bare m-ZrO$_2$(-111) surface, I atom (bonded to Si, and to Zr of the surface) of intact adsorbed SiH2I2, θ = 0.75 nm⁻²; r²SCAN on r²SCAN+rVV10 geometries (remark: partly dissociated, with a bond stretched by over 18%; at best metastable, as a reacted form is lower); Bader atomic charge q(I) in the electronic ground state: -0.60 e; Bader charge on I in the core-hole state, including the charge of the hole: 0.09 e; ΔN$_{Bader}$ of the adsorbate (core-hole state minus ground state, overestimates charge transfer): 0.18